Relaxed structures from a DFT study of the reaction WCl5* → WCl4* + Cl* on Si-terminated tetragonal WSi2(112) precovered with 6.4 Cl per nm²

They can include metastable forms and reference structures, such as a clean host or a free molecule. Learned potentials proposed many of the starting structures, and made any amorphous part.

A slab (Cl8Si60W24), relaxed in rev-vdW-DF2 with the first 48 atoms held:
92
Lattice="12.8777 0 0 -3.2607 9.6582 0 0 0 27.5" pbc="T T F"
Si 3.079 3.092 6
Si 9.518 3.092 6
Si -0.154 6.311 6
Si 6.285 6.311 6
Si 3.051 9.531 6
Si 9.49 9.531 6
Si 5.51 2.3 6.67
Si 11.949 2.3 6.67
Si 2.276 5.519 6.67
Si 8.715 5.519 6.67
Si -0.957 8.739 6.67
Si 5.482 8.739 6.67
W 1.479 1.485 7.322
W 7.918 1.485 7.322
W 4.685 4.705 7.322
W 11.124 4.705 7.322
W 1.451 7.924 7.322
W 7.89 7.924 7.322
Si 3.887 0.671 7.973
Si 10.326 0.671 7.973
Si 0.654 3.89 7.973
Si 7.093 3.89 7.973
Si 3.86 7.109 7.973
Si 10.299 7.109 7.973
Si 3.085 3.098 8.643
Si 9.524 3.098 8.643
Si -0.148 6.317 8.643
Si 6.29 6.317 8.643
Si 3.057 9.537 8.643
Si 9.496 9.537 8.643
W 5.493 2.283 9.294
W 11.932 2.283 9.294
W 2.26 5.503 9.294
W 8.699 5.503 9.294
W -0.973 8.722 9.294
W 5.465 8.722 9.294
Si 1.462 1.468 9.946
Si 7.901 1.468 9.946
Si 4.668 4.688 9.946
Si 11.107 4.688 9.946
Si 1.435 7.907 9.946
Si 7.874 7.907 9.946
Si 3.893 0.676 10.616
Si 10.332 0.676 10.616
Si 0.66 3.896 10.616
Si 7.099 3.896 10.616
Si 3.866 7.115 10.616
Si 10.304 7.115 10.616
W 9.515 3.087 11.234
W 9.483 9.528 11.234
W 3.077 3.1 11.26
W -0.15 6.312 11.258
W 6.29 6.318 11.259
W 3.06 9.535 11.26
Si 5.515 2.301 11.868
Si 2.265 5.511 11.884
Si 8.728 5.518 11.866
Si 5.487 8.743 11.891
Si -0.96 8.759 11.865
Si 11.937 2.288 12.021
Si 1.447 1.468 12.803
Si 7.888 1.468 12.809
Si 4.66 4.685 12.775
Si 11.11 4.673 12.787
Si 1.426 7.903 12.78
Si 7.872 7.897 12.801
W 3.919 0.688 13.135
W 7.108 3.913 13.135
W 3.877 7.129 13.139
W 10.317 7.137 13.133
W 10.332 0.68 13.214
W 0.706 3.943 13.2
Si 9.479 3.108 13.833
Si -0.203 6.301 13.848
Si 9.506 9.494 13.836
Si 3.071 3.047 13.855
Si 6.241 6.269 13.86
Si 3.006 9.497 13.866
Si 5.533 2.379 14.48
Si 2.345 5.602 14.496
Si 8.748 5.584 14.474
Si -0.86 8.757 14.48
Si 5.49 8.775 14.517
Si 11.077 1.436 15.472
Cl -0.173 3.075 15.464
Cl 8.706 5.704 16.549
Cl 5.546 2.352 16.564
Cl 2.304 5.562 16.578
Cl 5.32 8.585 16.588
Cl -0.79 8.708 16.56
Cl 12.043 0.135 16.813
Cl 9.763 2.396 16.807
